Simulation summary

| Crystal | Symmetry | Functional | Result |
|---|---|---|---|
| BaCdIn$_{2}$Cl$_{6}$ | #148 | r2SCAN+rVV10 | in-plane (ab) hole effective mass 1.8 m0; hole effective mass along [001] 1.2 m0 |
| Na$_{2}$CaHgSb$_{2}$ | #26 | r2SCAN+rVV10 | hole effective mass along the a axis 0.11 m0; hole effective mass along [001] 0.92 m0; effective mass of holes in the b direction 25 m0 |